Calculated properties

We ran r2SCAN on ordered Na$_{2.5}$Li$_{0.5}$Sb (P$\bar{6}$m2) (gap: HSE06, wavelength: 808, thickness: 500) and found that its calculated Kane energy E$_P$ of the lowest direct interband transition is 3.75 eV.
When Heusler Mn2VAl (Fm-3m) is calculated with PBEsol, the volume per atom is 11.8 Å³ per atom.
When ErCu2ScTe4 (P2/m) is calculated with r²SCAN+rVV10 (remark: 4f moments left out), the net spin moment is 0.00 μ_B/atom.
When PbSnS2 (Cm) is calculated with r²SCAN+rVV10, the net spin moment is 0.00 μ_B/atom.